{"compound": "HfNb₅C₃N₃", "space_group": "P3m1", "system": "Zr_Hf defect, 1 of 4 replaced", "method": "N12", "remark": "doubtful: it includes the strain energy of another functional's geometry", "substitution energy [eV]": 0.3}
{"compound": "Ga4Al4N7P", "space_group": "Pm", "system": "Si substituting for Al (site 1 of 4), 1 in 8", "method": "DFT (PBEsol)", "remark": "doubtful", "substitution energy [eV]": 1.5}
{"compound": "Cd₄Zn₃Te₇", "space_group": "R3m", "system": "In_Cd defect (site 1 of 4), 1 of 12 replaced", "method": "r2SCAN meta-GGA", "remark": "doubtful", "substitution energy [eV]": 1.1}
{"compound": "HgZn5S4Te2", "space_group": "R3", "system": "Cl substituting for S (site 1 of 2), 1 in 8", "method": "DFT (PBEsol)", "substitution energy [eV]": 0.5}